r2SCAN meta-GGA predicts that Y4CoGe8 in Pmm2 has a nearest-neighbour Co–Ge distance of 2.27 Å, a nearest-neighbour Ge–Ge distance of 2.54 Å and a nearest-neighbour Y–Ge distance of 2.98 Å.
r²SCAN+U predicts that CsEuAsS3 in P21/c has a mean atomic spin moment of europium including its induced spin density of 6.97 μB.
r2SCAN meta-GGA gives ScNiRuSi2 in I-4m2 a (Vxx − Vyy)/Vzz at the Ru site of 0.00, a magnitude of e²qQ/h at the Ru site of 12.9 MHz, a highest ν_NQR(Ru) of 3.88 MHz, a zz component of the Si electric-field-gradient tensor in its principal axis system of -1.67 ×10²¹ V/m² and a (Vxx − Vyy)/Vzz at the Si site of 0.62.
r²SCAN shifted to the HSE06 gap predicts that dolerophanite (copper oxysulfate) has a direct-transition absorption onset at α = 1 × 10⁴ cm⁻¹ of 3.50 eV, a computed absorption onset relative to the band gap of 0.01 eV, a direct-transition absorption onset at α = 10 × 10⁴ cm⁻¹ of 3.53 eV, an absorption coefficient at 589 nm from direct transitions of 0.00 per μm and an ideal solar cell efficiency for a 0.5 μm thick absorber with direct absorption only of 1.3 %.
r2SCAN meta-GGA predicts that Ti8CrGa2 in Immm has a net spin moment of 0.00 μ_B/atom.
r2SCAN meta-GGA gives Rh2ZnSi in P4/mmm a rhodium 4d density of states at the Fermi energy per eV per rhodium atom of 0.41, a zinc 3d density of states at the Fermi energy per eV per zinc atom of 0.009 and a silicon 3p density of states at the Fermi energy per eV per silicon atom of 0.19.
r2SCAN meta-GGA predicts that Ba5NbN4F2 in Amm2 has an average Bader charge of Ba of 1.35 e, an average Bader charge of Nb of 2.23 e, an average Bader charge of N of -1.74 e and an average Bader charge of F of -0.88 e.
r2SCAN meta-GGA predicts that La2IrCuSn4 in Amm2 has a 5d orbital population per La atom (occupied states) of 2.1, a centroid of the occupied La 5d PDOS (EF = 0) of -2.24 eV, a 4f orbital population per La atom (occupied states) of 0.2, a centroid of the occupied La 4f PDOS (EF = 0) of -1.49 eV, a 5d orbital population per Ir atom (occupied states) of 8.2 and a centroid of the occupied Ir 5d PDOS (EF = 0) of -2.62 eV.
r²SCAN shifted to the HSE06 gap gives K3Y2AcO6 in C2/m a n(0) of 1.81, an electronic dielectric constant of 3.27, a refractive index n (λ = 589 nm) of 1.84, a birefringence Δn at long wavelengths of 0.076, a birefringence at 589 nm of 0.082 and a νd of 40.
r²SCAN+U predicts that RaLaCo2O5 in C2/m has a conduction-band effective mass of 1.80 m₀.
r2SCAN meta-GGA gives Cu2AlBS4 in I-4 a zz component of the Al electric-field-gradient tensor in its principal axis system of -0.65 ×10²¹ V/m², a (Vxx − Vyy)/Vzz at the Al site of 0.00, a magnitude of e²qQ/h at the Al site of 2.29 MHz, a highest ν_NQR(Al) of 0.687 MHz, a zz component of the B electric-field-gradient tensor in its principal axis system of -0.021 ×10²¹ V/m² and a (Vxx − Vyy)/Vzz at the B site of 0.00.
HSE06 hybrid DFT gives aluminogermanate sodalite Na4Al3Ge3O12Br a computed Eg of 5.47 eV.
r2SCAN meta-GGA predicts that V5Si2P in I4/mcm has an average Bader charge of V of 0.80 e, an average Bader charge of Si of -1.18 e and an average Bader charge of P of -1.64 e.
r2SCAN meta-GGA predicts that CaNiRhGe2 in I-4m2 has an average Bader charge of Ca of 1.41 e, an average Bader charge of Ni of -0.17 e, an average Bader charge of Rh of -0.71 e and an average Bader charge of Ge of -0.27 e.
r2SCAN meta-GGA gives La5Ag3 in P4/mmm an elastic stiffness constant C11 of 62.8 GPa, an elastic stiffness constant C12 of 27.2 GPa, an elastic stiffness constant C13 of 28.2 GPa, an elastic stiffness constant C33 of 53.8 GPa, an elastic stiffness constant C44 of 24.8 GPa and an elastic stiffness constant C66 of 19.6 GPa.
r2SCAN meta-GGA predicts that ordered Hf0.5Zr0.5Ge2 in Amm2 has a worst-axis resistivity scaling figure of merit ρ0 × λ of 50.2 ×10⁻¹⁶ Ω m².